Calculated properties

Calculations on GeSe [R-3m] with G₀W₀@HSE06 with spin-orbit coupling yield a signed inversion gap at the G0W0 level (negative when bands are inverted) of 0.58 eV and a G0W0 class margin of 0.58 eV.